Calculated properties

HSE06 hybrid DFT predicts that Be4Te3Se [Amm2] has a largest Be–ligand distance in the first coordination shell of 2.506 angstrom.